DFT results

PBE gives LiNa3C2O6 (Cm) (remark: doubtful: the cell and its end members may not have kept one structure) an energy of mixing from Na2CO3 and Li2CO3 in the C2/m structure of 19.91 meV/atom.

PBE predicts that sodium lithium carbonate (NaLiCO3) (C2/m) (remark: doubtful: the cell and its end members may not have kept one structure) has an energy of mixing from Na2CO3 and Li2CO3 in the C2/m structure of 50.04 meV/atom.

PBEsol gives NaLi3C2O6 (C2/m) (remark: doubtful: the cell and its end members may not have kept one structure) an energy of mixing from Na2CO3 and Li2CO3 in the C2/m structure of 36.35 meV/atom.